{"compound": "YZnGa5", "space_group": "P4/mmm", "system": "substitutional Sn impurity at the Ga site (Sn_{Ga}) (11-fold site), substituted fraction x = 1/20", "method": "HSE06 hybrid DFT", "substitution energy [eV]": 0.42}
{"compound": "Ta2W4CN5", "space_group": "P3m1", "system": "neutral vacant W site (Va_{W}) (site 1 of 4), pure-element reservoirs, 48-atom supercell", "method": "DFT (PBEsol)", "ΔEf [eV]": 1.53}
{"compound": "PNO", "space_group": "P32", "system": "substitutional C impurity at the N site (C_{N}), x_C = 16.7%", "method": "r2SCAN meta-GGA", "total spin magnetic moment of the cell [μ_B]": 1, "largest local magnetic moment (spin contribution) [μ_B]": 0.421}
{"compound": "Zr2TiPdTe8", "space_group": "Pm", "system": "freestanding sheet, 2 ML", "method": "rVV10", "cleaving energy [J m⁻²]": 0.47}